Calculated properties

Task: estimate the LAK with a full core hole on r2SCAN geometries result for an O atom (neighbours Zn at 1.92 Å (which has 4 O), In at 2.08 Å (5 O), In at 2.08 Å (5 O); 3.91 Å from the defect) at an O vacancy (charge 0; the missing O was bonded to 2 In and 2 Zn; nearest metals In at 1.4 Å, Zn at 1.8 Å, In at 2.4 Å, Zn at 2.8 Å and In at 3.8 Å) in amorphous InGaZnO4 (remark: such values missed their lab check; a learned potential made the glass).
Answer: shift of the onset of the O K-edge absorption (relative to the same atom without the defect) -0.63 eV and shift of the centroid of the O K-edge absorption (relative to the same atom without the defect) -0.29 eV